HSE06 predicts that calcium dicarbide-III has a calculated bandgap of 3.5 eV.

HSE06 predicts that Cu2MgSnTe4 [I-42m] has a calculated bandgap of 1.0 eV.

r2SCAN predicts that ErCu4P2 [P42/mnm] (remark: 4f levels left out) has a calculated bandgap of 0.0 eV.

HSE06 gives SmRb3F6 [P2_1/c, monoclinic] (remark: 4f levels left out) a calculated bandgap of 8.4 eV.

DD-r²SCANH predicts that NaV3O8 (sodium trivanadate) [P2_1/m, monoclinic] has a calculated bandgap of 4.3 eV.

HSE06 gives SnBeAg2S4 [I-4, tetragonal] a calculated bandgap of 2.1 eV.

HSE06 gives W7FeY16O48 [P1, triclinic] a calculated bandgap of 2.5 eV.

HSE06 gives CIF3 (iodotrifluoromethane) [Cmce, orthorhombic] a calculated bandgap of 4.6 eV.

r²SCAN+rVV10 predicts that LiSbSe2 [Pnma] has a calculated bandgap of 1.6 eV.

r2SCAN gives LiScO2 [I41/amd] a calculated bandgap of 4.5 eV.

HSE06 gives Ca2Ge3O8 [C2/m] a calculated bandgap of 5.1 eV.

r2SCAN gives InGa7N8 [F-43m] a calculated bandgap of 1.7 eV.

HSE06 predicts that FeAg18N6Se5O18 [P3, trigonal] has a calculated bandgap of 1.6 eV.

PBEsol predicts that InAuSr [Pnma, orthorhombic] has a calculated bandgap of 0.0 eV.

HSE06 gives Sr4Ba3O7 [Immm, orthorhombic] a calculated bandgap of 3.8 eV.

HSE06 predicts that Bi3SbS6 [P2_1/m, monoclinic] has a calculated bandgap of 1.9 eV.